[HSE] alpha-SnO (space group P4/nmm), interstitial Fe (remark: a lower state may be missing; a further charge may be stable; this method missed its lab check): highest stable charge state = 1 e, lowest stable charge state = 0.00 e
[r²SCAN with HSE06 band edges] cubic Y2O3 (space group Ia-3), Nb on Y's site, on the 8a site with 6 O neighbours at a mean 2.28 Å (remark: a further charge may be stable): highest stable charge state = 2 e, lowest stable charge state = -1 e
[r²SCAN with HSE06 band edges] rutile titanium dioxide, H substituting for O (remark: a further charge may be stable; this method missed its lab check): highest stable charge state = 1 e, lowest stable charge state = 0.00 e
[HSE] wurtzite cadmium sulfide, N interstitial defect (remark: a lower state may be missing; a charge may not be stable; this method missed its lab check): highest stable charge state = 2 e